When the Ta_Ti defect in Gd2Ti2O7 pyrochlore (1 in 8) is calculated with DFT-PBEsol, the substitution energy E_sub is 1.10 eV. We ran DFT-PBEsol on the W_Ta defect in tetragonal Ta-Ni-Ga compound TaNi6Ga in P4/mmm (1 in 4) and found that its substitution energy E_sub is 1.22 eV. We ran SevenNet-l3i5 (machine-learned potential) on the Ni_Co defect (8-fold site) in tetragonal Co4Ga3Ge (cobalt gallium germanide) in P4/mmm (1 in 16) and found that its substitution energy E_sub is -0.14 eV. When Au substituting for Ir in ZrIr2Zn in Fm-3m (1 in 16) is calculated with DFT-r2SCAN, the substitution energy E_sub is 1.25 eV. We ran DFT-r2SCAN on the As_O defect (2-fold site) in InVO4-V (1 in 16) and found that its substitution energy E_sub is 4.42 eV. We ran r²SCAN+rVV10 on the Zr_Hf defect in cubic Hf-Fe-Al compound HfFe4Al in F-43m (1 in 4) and found that its substitution energy E_sub is 0.05 eV. We ran DFT-HSE06 on Al substituting for Sn (next to 6 Ag and 6 Sn) in Au2Ag7Sn3 in Amm2 (1 in 9) and found that its substitution energy E_sub is -0.33 eV. We ran DFT-HSE06 on Au substituting for Pd in Mg3Pd3In in R-3m (1 in 12) and found that its substitution energy E_sub is 0.86 eV. When the Te_I defect in rhombohedral Sr4AuN2I in R-3m (1 in 4) is calculated with AM05 (remark: doubtful: it includes the strain energy of another functional's geometry), the substitution energy E_sub is 1.54 eV. We ran DFT-r2SCAN on the Ge_C defect (next to 2 Hf, 1 Mo and 3 Zr) in triclinic HfZr2MoC4 (hafnium zirconium molybdenum carbide) in P-1 (1 in 16) and found that its substitution energy E_sub is 3.23 eV. When the Mn_Ni defect in tetragonal Ti-Ni-Cu compound Ti4NiCu in P4/mmm (1 in 4) is calculated with DFT-HSE06 (remark: doubtful: it includes the strain energy of another functional's geometry), the substitution energy E_sub is 1.80 eV. We ran DFT-r2SCAN on the Na_Ga defect in zinc-blende GaSb (1 in 16) and found that its substitution energy E_sub is 1.62 eV. We ran WC on the Ni_V defect in hexagonal VB2 (1 in 8) (remark: doubtful: it includes the strain energy of another functional's geometry) and found that its substitution energy E_sub is 2.98 eV. We ran DFT-PBEsol on Ta substituting for Cu in chalcopyrite CuBSe2 in I-42d (1 in 8) and found that its substitution energy E_sub is 3.71 eV. When the Si_Bi defect in rhombohedral In3Bi3Se8 (indium bismuth selenide) in R-3m (1 in 6) is calculated with BEEF-vdW (remark: doubtful: it includes the strain energy of another functional's geometry), the substitution energy E_sub is 1.09 eV. We ran DFT-r2SCAN on the Zn_Ga defect in monoclinic In2GaSb3 (indium gallium antimonide) in C2/m (1 in 4) and found that its substitution energy E_sub is 0.19 eV. We ran DFT-r2SCAN on the Au_Rh defect (5-fold site) in tetragonal La2Rh3ZnSi4 (lanthanum rhodium zinc silicide) in P-4m2 (1 in 12) and found that its substitution energy E_sub is 0.64 eV. We ran SevenNet-l3i5 (machine-learned potential) on the Sb_Pb defect in monoclinic Cs-K-Mg-Pb compound CsKMgPb in Pm (1 in 12) and found that its substitution energy E_sub is -1.06 eV. When the Nb_Hf defect in 1T-HfTe2 (1 in 9) is calculated with r²SCAN+D3(BJ), the substitution energy E_sub is 1.83 eV. When the P_N defect in hexagonal Ba3FeN3 (barium iron nitride) in P63/m (1 in 12) is calculated with DFT-HSE06 (remark: doubtful: it includes the strain energy of another functional's geometry), the substitution energy E_sub is -0.16 eV. We ran r²SCAN+rVV10 on Ru substituting for Ga (site 2 of 2) in CaGa4O7 in C2/c (1 in 16) (remark: doubtful: it includes the strain energy of another functional's geometry) and found that its substitution energy E_sub is 5.34 eV. When Br substituting for Se in Cu2HgSnSe2Te2 in C2 (1 in 8) is calculated with DFT-HSE06 (remark: doubtful: it includes the strain energy of another functional's geometry), the substitution energy E_sub is 0.52 eV. We ran DFT-HSE06 on the S_O defect (site 1 of 4) in orthorhombic La3GaO6 (lanthanum gallium oxide) in Cmc21 (1 in 24) and found that its substitution energy E_sub is 2.66 eV. We ran DFT-r2SCAN on the Cu_Zn defect in orthorhombic ordered Cd0.5Zn0.5Se0.5Te0.5 in Pmn21 (1 in 8) and found that its substitution energy E_sub is 1.53 eV. When Sn substituting for P in BaAu2P4 in Fddd (1 in 16) is calculated with DFT-r2SCAN, the substitution energy E_sub is 1.22 eV. We ran DFT-PBEsol on the Na_Sn defect in rhombohedral SnSb2Te4 in R-3m (1 in 4) (remark: doubtful: it includes the strain energy of another functional's geometry) and found that its substitution energy E_sub is -0.75 eV. When the Pt_Ru defect (site 5 of 5) in monoclinic Ru-Ir compound RuIr in Cm (1 in 15) is calculated with DFT-r2SCAN, the substitution energy E_sub is 0.40 eV. When the Pd_Co defect in tetragonal MgCo2P2 (magnesium cobalt phosphide) in I4/mmm (1 in 10) is calculated with PET-OMat-S (machine-learned potential), the substitution energy E_sub is 0.73 eV. We ran DFT-r2SCAN on the Nb_Ta defect (8-fold site) in tetragonal Ta-Mo compound TaMo in I4/mmm (1 in 16) and found that its substitution energy E_sub is 0.09 eV. We ran DFT-HSE06 on the Ag_Ta defect in orthorhombic Ta2O5 (tantalum oxide) in Cmmm (1 in 8) (remark: doubtful: it includes the strain energy of another functional's geometry) and found that its substitution energy E_sub is 15.97 eV. We ran DFT-r2SCAN on Al substituting for Ga (next to 2 As and 2 Se) in AgGa3As2Se2 in P-4m2 (1 in 12) and found that its substitution energy E_sub is -0.57 eV. When the Ga_Al defect in tetragonal Cs2AlF5 (cesium aluminum fluoride) in P4/mmm (1 in 4) is calculated with DFT-r2SCAN (remark: doubtful), the substitution energy E_sub is 3.65 eV.